According to r2SCAN+rVV10, InMe3 adsorbed on Si(100)-(2×1), with one Cl on each dimer atom (coverage 0.85 per nm², intact) (remark: at best metastable, as a reacted form is lower in r2SCAN+rVV10) has a shortest nonbonded distance from adsorbate In to surface Cl of 3.14 Å. According to transition-state theory on ωB97M-V//r2SCAN+rVV10, the reaction C3H4F3S* → C3H3F3 + S* + H* at a full inhibitor layer of CF3C2H4SH (bound by CF3C2H4SH + NH2* → C3H4SF3* + NH3; 3.4 per nm²) on a-Si$_3$N$_4$ with 4.3 NH$_2$/nm² and 4.3 NH/nm² (1.16 nm² cell) (remark: r2SCAN+rVV10 missed its lab check on layers' densities and losses; its edge-sharing tetrahedra may be unusually reactive; one patch of a glass that a learned potential made; the loss may only thin the layer; the slab has a lower form) has a log10 of the net rate per site in s⁻¹, ignoring competing reactions (150 °C) of -13.6, a log10 of the net rate per site in s⁻¹, ignoring competing reactions (250 °C) of -8.5, a log10 of the net rate per site in s⁻¹, ignoring competing reactions (350 °C) of -5.0 and a log10 of the net rate per site in s⁻¹, ignoring competing reactions (450 °C) of -2.5.